Ag2 Be1 O4 Si1 (Pca2₁, orthorhombic)
functional: DFT-r2SCAN
average QTAIM atomic volume of Ag: 16.8 Å^3
average QTAIM atomic volume of Be: 1.4 Å^3
average QTAIM atomic volume of Si: 2.7 Å^3
average QTAIM atomic volume of O: 12.8 Å^3

Y2NiPtC (P4/mmm)
functional: DFT-r2SCAN
average QTAIM atomic volume of Y: 14.5 Å^3
average QTAIM atomic volume of Ni: 15.5 Å^3
average QTAIM atomic volume of Pt: 30.5 Å^3
average QTAIM atomic volume of C: 13.2 Å^3

Ga4 La2 Pt1 Zn3 (P-4m2, tetragonal)
functional: DFT-r2SCAN
average QTAIM atomic volume of La: 22.5 Å^3
average QTAIM atomic volume of Pt: 24.6 Å^3
average QTAIM atomic volume of Zn: 17.1 Å^3
average QTAIM atomic volume of Ga: 18.5 Å^3

BaCaZn2Ga2 (P-3m1)
functional: DFT-r2SCAN
average QTAIM atomic volume of Ba: 30.3 Å^3
average QTAIM atomic volume of Ca: 13.4 Å^3
average QTAIM atomic volume of Zn: 23.3 Å^3
average QTAIM atomic volume of Ga: 27.5 Å^3

Au1 Ir1 Sn4 (P4/mmm, tetragonal)
functional: DFT-r2SCAN
average QTAIM atomic volume of Ir: 24.7 Å^3
average QTAIM atomic volume of Au: 25.3 Å^3
average QTAIM atomic volume of Sn: 22.2 Å^3

F6 Fr2 K1 Mn1 (I4/mmm, tetragonal)
functional: r2SCAN+U
average QTAIM atomic volume of Fr: 36.9 Å^3
average QTAIM atomic volume of K: 18.4 Å^3
average QTAIM atomic volume of Mn: 7.5 Å^3
average QTAIM atomic volume of F: 15.2 Å^3

Ni5 O8 (R-3m, rhombohedral)
functional: r2SCAN+U
average QTAIM atomic volume of Ni: 7.5 Å^3
average QTAIM atomic volume of O: 11.9 Å^3

Bi1 In2 (Immm, orthorhombic)
functional: r2SCAN+rVV10
average QTAIM atomic volume of In: 26.3 Å^3
average QTAIM atomic volume of Bi: 33.7 Å^3

Al3 Mg2 Pt1 (P6₃/mmc, hexagonal)
functional: DFT-r2SCAN
average QTAIM atomic volume of Mg: 6.3 Å^3
average QTAIM atomic volume of Pt: 40.9 Å^3
average QTAIM atomic volume of Al: 16.0 Å^3

Ru5 Sc2 Si2 Zr1 (P4/mbm, tetragonal)
functional: DFT-r2SCAN
average QTAIM atomic volume of Sc: 10.7 Å^3
average QTAIM atomic volume of Zr: 12.8 Å^3
average QTAIM atomic volume of Ru: 20.4 Å^3
average QTAIM atomic volume of Si: 10.1 Å^3

Ti3MoB4 (Pm)
functional: DFT-r2SCAN
average QTAIM atomic volume of Ti: 9.2 Å^3
average QTAIM atomic volume of Mo: 14.5 Å^3
average QTAIM atomic volume of B: 10.3 Å^3

Pd3Pt3Sn2 (Pmmm)
functional: DFT-r2SCAN
average QTAIM atomic volume of Pd: 15.4 Å^3
average QTAIM atomic volume of Pt: 18.0 Å^3
average QTAIM atomic volume of Sn: 14.4 Å^3

BaBiO2F (P21/m)
functional: DFT-r2SCAN
average QTAIM atomic volume of Ba: 25.6 Å^3
average QTAIM atomic volume of Bi: 28.0 Å^3
average QTAIM atomic volume of O: 17.2 Å^3
average QTAIM atomic volume of F: 19.1 Å^3

TlVI4 (P-1)
functional: r2SCAN+U+rVV10
average QTAIM atomic volume of Tl: 33.1 Å^3
average QTAIM atomic volume of V: 11.9 Å^3
average QTAIM atomic volume of I: 43.8 Å^3

Co1 Mg1 Mn3 O8 (R-3m, rhombohedral)
functional: r2SCAN+U
average QTAIM atomic volume of Mg: 4.5 Å^3
average QTAIM atomic volume of Co: 9.7 Å^3
average QTAIM atomic volume of Mn: 6.7 Å^3
average QTAIM atomic volume of O: 13.5 Å^3

Ag1 Ge2 La1 Zn1 (I-4m2, tetragonal)
functional: DFT-r2SCAN
average QTAIM atomic volume of La: 23.0 Å^3
average QTAIM atomic volume of Ag: 20.1 Å^3
average QTAIM atomic volume of Zn: 15.7 Å^3
average QTAIM atomic volume of Ge: 21.6 Å^3